Calculated properties

An ordered monolayer of the thiol C2H6S (R-SH → RS* + H*, R = ethyl, H* on a surface anion) on unmodified HfO2(-111) in the monoclinic phase was studied in r2SCAN+rVV10 on rev-vdW-DF2 geometries (remark: not checked against measurements; a small difference, which magnifies errors; at one density or more, protons moved, so the layer isn't quite the equation's product), where its grafting energy per additional molecule between grafting densities of 2.29 and 4.58 nm⁻² (negative = favourable) equals -1.0 eV.
Within PBEsol, Si-doped anatase TiO2 (1 Si replacing Ti per 8 f.u.) ((101) film coherently strained by +2% in plane, Cm space group) (remark: not checked against measurements) is found to have a lowest zone-centre optical mode frequency (24-atom cell, LO–TO splitting neglected) of 56 1/cm and a highest zone-centre optical phonon frequency in the 24-atom cell without LO-TO splitting of 811 1/cm.
Within HSE06 on r2SCAN geometries, an O atom (bonded to 3 In and 1 Ga; 3.55 Å from the defect) at an O vacancy (charge +2; the missing O was bonded to 2 In and 1 Zn; nearest metals Zn at 2.0 Å, In at 2.4 Å, In at 2.6 Å, In at 3.1 Å and Zn at 3.1 Å) in amorphous 4:2:3 indium-gallium-zinc oxide (remark: such values missed their lab check; a learned potential made the glass; the sign means little, as η is near 1) is found to have a ¹⁷O C_Q of 1.56 MHz.
a 3-atom Rh cluster on bare MgO(100) (lowest form found, unreacted with the surface) was studied in rev-vdW-DF2 (remark: the same calculation in r2SCAN+rVV10 missed its lab check), where its Eb/n relative to isolated adatoms (positive = attractive) equals 1.44 eV, its adatom detachment energy (one atom, final state an isolated adatom) equals 2.46 eV, its formation energy per atom relative to the bulk metal equals 2.95 eV and its Eb/n relative to isolated gas-phase atoms (positive = bound) equals 3.16 eV.
Within harmonic transition-state theory on RPBE//rev-vdW-DF2, RuOF4(a) → RuOF3(a) + F(a) on the Ru(0001) facet is found to have a log10(kf/s⁻¹) at 200 °C of 11.9, a log10(kf/s⁻¹) at 300 °C of 12.2, a log10(kf/s⁻¹) at 400 °C of 12.4, a log10 of the backward rate constant in site⁻¹ s⁻¹ at 300 °C and unit coverages of 6.3 and a log10 of the fraction of gas-phase collisions with the surface that lead to reaction at 300 °C of 0.0.
Within r2SCAN-D4//PBE0-D3(BJ), the gas-phase reaction SiF(CH3)3 → SiF(CH3)2 + CH3 (remark: not checked against measurements) is found to have a reaction enthalpy at 298 K of 368.7 kJ/mol.
FeB-type TiSi [Pnma] (averaged over orientations, single crystal with fully diffuse surfaces) was studied in RPBE + a Boltzmann size-effect model (remark: not checked against measurements; its bulk resistivity comes from a calculation that missed its lab check), where its resistivity at 295 K for a film thickness of 5 nm equals 50.8 micro-ohm cm, its resistivity at 295 K for a film thickness of 10 nm equals 37.2 micro-ohm cm, its resistivity at 295 K for a film thickness of 20 nm equals 29.7 micro-ohm cm and its resistivity at 295 K for a film thickness of 50 nm equals 25.0 micro-ohm cm.
the aqueous reaction HCl + Zr(OH)3(OZrF3) → ZrF3Cl + Zr(OH)4 (undissociated molecules at 1 mol/L in pure water, no explicit solvent) was studied in r2SCAN-D4/SMD//B3LYP-D4 (remark: checked against only a few measurements), where its Gibbs free energy of reaction at 25 °C equals -5.5 kJ/mol.
Within r²SCAN, an O atom (bonded to 2 In and 2 Zn; 3.03 Å from the defect) at an O vacancy (charge +2; the missing O was bonded to 4 In; nearest metals In at 2.3 Å, In at 2.5 Å, In at 2.6 Å, In at 2.7 Å and Zn at 3.2 Å) in a-InZnO (In:Zn = 5:1) (remark: such values missed their lab check; a learned potential made the glass; the sign means little, as η is near 1) is found to have a ¹⁷O C_Q of 2.13 MHz and an electric field gradient asymmetry parameter of 0.97.
the gas-phase reaction BEtCl2 → BHCl2 + C2H4 was studied in transition-state theory on PBE0-D3(BJ) (remark: not checked against measurements), where its log10 of the high-pressure-limit unimolecular rate constant k∞ in s⁻¹ at 200 °C equals -7.3, its log10 of the high-pressure-limit unimolecular rate constant k∞ in s⁻¹ at 300 °C equals -3.8 and its log10 of the high-pressure-limit unimolecular rate constant k∞ in s⁻¹ at 400 °C equals -1.3.
Within r2SCAN+rVV10//rev-vdW-DF2, the surface step Si2H6* + Cl* → SiH3SiH2* + HCl* on the Co/Si-terminated (100) face of CoSi (remark: not checked against measurements; the slab's lower magnetic state isn't used) is found to have a surface reaction energy ΔE, each adsorbate in its own cell of 0.45 eV.
Silicon-site gold in beta-Si3N4 [P6_3/m] (charge +1, spin 1, about C1 symmetry, nucleus: Si with 4 N at 1.70 to 1.76 Å, 1.76 Å from the atom with the most spin) was studied in HSE06, where its spin density integrated over the atom's Voronoi cell equals 0.008 electrons, its l = 0 projected spin population in the atom's PAW sphere equals -0.001 electrons, its spin-up minus spin-down p occupation in the atom's PAW sphere equals -0.004 electrons and its integrated d spin density inside the atomic PAW sphere equals 0.007 electrons.
An O atom (bonded to 1 Si at 1.56 Å and 1 Ga at 1.78 Å with an angle of 143°; 5.1 Å from the defect's centre; 1.7 Å into the amorphous SiO2 from the interface at the N face (000-1) of GaN) at interstitial H (charge -1; 3.7 Å into the amorphous SiO2 from the interface at the N face (000-1) of GaN) in a stack of SiO2/GaN system (polar GaN orientations) was studied in PBEsol ΔSCF on HSE06 geometries (remark: atoms' shifts narrowly missed their lab check; one small model of the interface), where its ΔBE(O 1s) vs. the interior mean of defect-free amorphous SiO2 equals -1.66 eV, its initial-state term of the O 1s XPS chemical shift, measured from the mean peak position within the amorphous SiO2 layer of the model without the defect equals -0.92 eV and its O 1s CLS, screening part (ref. mean line inside defect-free a-SiO2) equals -0.74 eV.
The N–vacancy complex in V [Im-3m] (equilibrated vacancies, P_NH3 = P_H2 = 1 bar, provided no compound phase forms) was studied in RPBE on rescaled r2SCAN geometries (remark: not checked against measurements; run without spin, though r2SCAN would give the crystal moments; a site further from the vacancy may bind it more; beyond the dilute limit, so only a formal value), where its common logarithm of the equilibrium N-to-host atom ratio in solid solution at 400 °C equals -1.7 and its common logarithm of the equilibrium N-to-host atom ratio in solid solution at 800 °C equals -0.1.
Within HISS, a near-interface O vacancy with 2 incorporated F atoms in an amorphous Al2O3/bixbyite In2O3(001) stack (0.1 Å into the a-Al2O3 from interface 1) (remark: one site in one model; shallow levels aren't counted) is found to have a stable charge state across the band gap of bixbyite In2O3 of 0.00 e.
Within LAK on r2SCAN geometries, an O atom (bonded to 1 In and 3 Zn; 3.83 Å from the defect) at interstitial H (charge +1; as a hydroxyl; nearest metals Zn at 2.6 Å, In at 2.7 Å, In at 2.7 Å, In at 2.9 Å and Zn at 2.9 Å) in amorphous 5:1:6 indium-gallium-zinc oxide (remark: such values missed their lab check; a learned potential made the glass) is found to have a ¹⁷O C_Q of 3.50 MHz.
Within r2SCAN+rVV10, the reaction SiMe3(OMe) → C4H11OSi* + H* (by C-H scission; SiMe3(OMe) = methoxytrimethylsilane) on clean molybdenum (110) surface (1.12 nm² supercell) (remark: not checked against measurements) is found to have a reaction energy from the separated reactants to the adsorbed products of -2.06 eV.
Within r2SCAN + harmonic transition-state theory, an As dangling bond (backed by one As, one Ga and one In) near the interface of Al2O3 on As-terminated In0.5Ga0.5As(001) (1.3 Å into the In0.5Ga0.5As from interface 1, the upper As-terminated (001) face of In0.5Ga0.5As against Al2O3, total charge 0, reaction: As• + H2 → As-H + H) (remark: one path at one site in one model; the released atom ends up bonded, not free; the reactants have a lower arrangement; only H's modes are counted; no tunnelling; not checked against measurements) is found to have a KIE (kH/kD) of the forward reaction at 125 °C of 5.4 and a KIE (kH/kD) of the forward reaction at 400 °C of 3.0.
An O atom (bonded to 4 In; 3.75 Å from the defect) at interstitial H (charge -1; as a hydroxyl; nearest metals In at 2.6 Å, In at 2.7 Å, In at 2.7 Å, In at 2.8 Å and In at 2.9 Å) in amorphous 10:1:1 indium-gallium-zinc oxide was studied in r²SCAN (remark: not checked against measurements; a learned potential made the glass; it may ionize in a larger cell; metals trap two of the electrons, and in HSE06 such forms are almost never as stable as charge +1; without the cell's charged background, about 0.2 eV higher per unit of positive charge; with the core hole its sign may differ), where its ΔEB(O 1s, initial state) with respect to the pristine-film O average equals 0.41 eV and its O 1s binding energy shift in the initial-state approximation, relative to the same atom without the defect equals 0.12 eV.
Within LAK on r2SCAN geometries, an O atom (bonded to 1 In and 2 Ga at 1.83 to 2.17 Å) in amorphous 2:2:1 indium-gallium-zinc oxide (quenched, defect-free, sample ID 6) (remark: such values missed their lab check; a learned potential made the glass) is found to have a ¹⁷O C_Q of 4.43 MHz.
the gas-phase reaction BH2Br → BH2 + Br was studied in PBE0-D3(BJ) (remark: not checked against measurements), where its reaction enthalpy at 298 K equals 442.6 kJ/mol and its ΔS_rxn (298 K, 1 bar) equals 123 J/(mol K).
Within detailed balance with unit sticking on optB88-vdW//rev-vdW-DF2, Al(CH3)3 adsorbed on Al/Ni-terminated NiAl(110) (remark: the same calculation in rev-vdW-DF2 missed its lab check on binding energies) is found to have a log10 of the rate constant for desorption in s⁻¹ at 200 °C of 8.4, a log10 of the rate constant for desorption in s⁻¹ at 300 °C of 10.0 and a log10 of the rate constant for desorption in s⁻¹ at 400 °C of 11.0.
Within scalar-relativistic r2SCAN, the isolated neutral He–Li diatomic system (lowest electronic state found, interaction energy divided by the bare nuclear Coulomb repulsion) (remark: not checked against measurements) is found to have a screening function φ(0.05 Å) of 0.791, a screening function φ(0.07 Å) of 0.722, a screening function φ(0.1 Å) of 0.635, a screening function φ(0.125 Å) of 0.576, a screening function φ(0.15 Å) of 0.527 and a screening function φ(0.2 Å) of 0.453.
LaIrGe3 [I4mm] (r2SCAN lattice parameters and atomic positions) was studied in PBEsol, where its resistivity–mean free path product for transport along a, constant-λ approximation equals 24.4 ×10⁻¹⁶ Ω m², its resistivity–mean free path product for transport along c, constant-λ approximation equals 17.8 ×10⁻¹⁶ Ω m² and its ρ·λ (constant-MFP model, with ρ taken as 3/Tr σ) equals 21.7 ×10⁻¹⁶ Ω m².
Within optB88-vdW//rev-vdW-DF2, the reaction IrCl(CO)3* + B* → Ir(CO)3* + BCl* on Ir(111) (remark: this method puts whole depositions too far uphill) is found to have a surface reaction energy ΔE, each adsorbate in its own cell of -0.86 eV.
Within r2SCAN+rVV10, a C atom (in C5H8O2; bonded to O and 2 C, and to Si of the surface) of reacted acetylacetone (enol) (inserted into a surface Si-Si bond) on Si(100)-(2×1) slab with one NH2 at the same end of every dimer in a row and one H at the opposite end (surface concentration Γ = 0.85 nm⁻²) (remark: other products may be lower) is found to have a d_C-O of 1.44 Å, a shortest C-C bond distance of 1.51 Å, a longest C–C bond of 1.53 Å, an interatomic distance of the C-Si bond (adsorbate to substrate) of 1.94 Å and a height above the topmost non-hydrogen atom of the adsorbate-free surface of 0.0 Å.
Within rev-vdW-DF2//r2SCAN+rVV10, H2O adsorbed on a full inhibitor layer of butanethiol (bound by BuSH + OH* → C4H9S* + H2O; 4.1 per nm²) on amorphous WO3 with 4.1 OH per nm² (a model of tungsten's native oxide) (1.46 nm² cell) (remark: r2SCAN+rVV10 missed its lab check on layers' densities and losses; one patch of a glass that a learned potential made) is found to have an adsorption energy for molecular (undissociated) adsorption, negative if favourable of -0.48 eV.
Within rev-vdW-DF2, the reaction Ru(s) + Al(CH3)3(g) → RuAl(s) + 3/4 C(s) + 9/4 CH4(g) (remark: this method missed its lab check, putting depositions too far uphill) is found to have a ΔE_rxn (electronic) of -2.53 eV, a Gibbs free energy change at 200 °C for gaseous reactants and products each at 1 bar of -2.86 eV, a Gibbs free energy change at 300 °C for gaseous reactants and products each at 1 bar of -2.93 eV and a Gibbs free energy change at 400 °C for gaseous reactants and products each at 1 bar of -2.99 eV.
Within CCSD(T)//ωB97X-D3(BJ), the gas-phase dissociation BCl2(PH3) → BCl(PH3) + Cl (remark: not checked against measurements; a ground state's spin is unsure; a ligand is only loosely held, with no true bond) is found to have a BDE(0 K) of 4.09 eV.
Within ωB97X-D3(BJ), gaseous SiCl3(dmae)⁺ (doublet, cation of: trichloro(2-dimethylaminoethoxy)silane) is found to have a shortest distance from the central silicon atom to a ligand chlorine atom of 2.005 Å, a maximum centre-to-ligand Si–Cl distance of 2.032 Å, a R_Si–O of 1.640 Å, a R_Si–N of 4.074 Å, a smallest angle between two Si–Cl bonds at the same Si atom of 109 deg and a largest chlorine–silicon–chlorine bond angle of 113 deg.
Hydrogen in an interstitial position in m-ZrO2 (spin magnetic moments of 1 and 0 μB in charge states 0 and -1, respectively, metastable in charge state -1) was studied in HISS (remark: one charge is never the lowest (negative U); this method missed its lab check), where its trap level Et − Ev (0/−1) equals 6.06 eV and its trap depth Ec − Et (0/−1) equals 0.08 eV.
Within RPBE//rev-vdW-DF2, *NbF5 → *NbF4 + *F on NbSi2(10-12) (Si-terminated) (remark: the top lies below the separated reactants or products) is found to have a TS energy vs. gas-phase reactant of 0.63 eV.